bare Ir(111) surface, band of the symmetric Si-C stretch of CH3 bonded to Si (one mode per cell) at the reacting site before the step Cl* + SiMe3* → SiMe3Cl (earlier: SiMe3Cl dissociates at its bond to Cl), cell area 1.0 nm² | rev-vdW-DF2 | mean length of the stretching bonds: 1.891 Å
amorphous In-Ga-Zn oxide (In:Ga:Zn = 3:2:1), O atom (bonded to 3 In and 1 Ga; 2.65 Å from the defect) at interstitial H (charge -1; as H on metal; nearest metals Ga at 1.6 Å, Ga at 2.9 Å, In at 3.0 Å, Zn at 3.5 Å and Ga at 3.5 Å) | r²SCAN (remark: not checked against measurements; a learned potential made the glass; usually not the lowest form at this charge; without the cell's charged background, about 0.2 eV higher per unit of positive charge; with the core hole its sign may differ) | initial-state O 1s binding-energy shift (relative to its element's mean in the defect-free film): -0.28 eV | initial-state O 1s binding-energy shift (relative to the same atom without the defect): -0.21 eV
amorphous In-Zn oxide (In:Zn = 1:2), O atom (bonded to 4 In; 2.49 Å from the defect) at an O vacancy holding one H (charge +1; as H on metal; the missing O was bonded to 2 In and 2 Zn; nearest metals Zn at 1.9 Å, In at 2.1 Å, In at 2.2 Å, Zn at 2.7 Å and Zn at 3.4 Å) | LAK on r²SCAN geometries (remark: such values missed their lab check; a learned potential made the glass; includes a lasting rearrangement of the glass) | quadrupole coupling C_Q of ¹⁷O: 2.69 MHz
gaseous YCl3(py), name: trichloro(pyridine)yttrium | binary-encounter-Bethe (BEB) theory on Hartree-Fock orbitals with an ωB97M-V threshold (remark: not checked against measurements) | total electron-impact ionization cross section at 12 eV: 0.374 Å² | total electron-impact ionization cross section at 15 eV: 3.58 Å² | total electron-impact ionization cross section at 20 eV: 8.97 Å² | total electron-impact ionization cross section at 30 eV: 16.5 Å² | total electron-impact ionization cross section at 50 eV: 22.8 Å² | total electron-impact ionization cross section at 70 eV: 24.2 Å²
CH<sub>3</sub>CH(CH<sub>2</sub>)CH<sub>3</sub> adsorbed on the Al-terminated Ni<sub>2</sub>Al<sub>3</sub>(10-11) surface | rev-vdW-DF2 | shortest bond from adsorbate C to surface Al: 2.03 Å | C-C bond length within the adsorbate: 1.53 Å
hydrogen-passivated (2×1) reconstruction of the silicon (001) surface, outside the reaction site, reaction GeH3Cl(g) → GeH3* + Cl* (dissociative adsorption) at neighbouring atoms of two dimers in one row (bare Si and bare Si), 2.36 nm² surface cell | transition-state theory on rev-vdW-DF2//r²SCAN+rVV10 (remark: r2SCAN+rVV10 missed its lab check on barriers) | log10 of the rate constant of crossing the barrier in s⁻¹ (from the adsorbed state, 1000 °C): 11.9
Ti on Ga's site with added H near the interface of amorphous Al2O3 on β-Ga2O3(-201), 2.3 Å into the β-Ga2O3 from interface 1 | HSE06 (remark: one site in one model; a metastable level; its depth differs with its charge; not checked against measurements) | transition level above valence band of β-Ga2O3 (0/-1): 4.05 eV
reaction Cu(hfac)(cod)* → Cu(cyclo[CCH2CH2CHCHCH2CH2CH])(hfac)* + H* on Al-terminated θ-CuAl2(001) precovered with 13.7 H per nm², 1.83 nm² cell, cod: 1,5-cyclooctadiene, hfac: hexafluoroacetylacetonate | RPBE//rev-vdW-DF2 (remark: the barrier may be too high, as the path starts above the reactants' lowest state; the surface itself rearranges; the layer rearranges into a higher form than its reference, and a lower one may exist; may include a further rebuilding of the surface; a lower path, on which other bonds change too, may exist; it binds differently on the clean surface) | energy of the transition state less that on the clean surface, both relative to the gas: 1.93 eV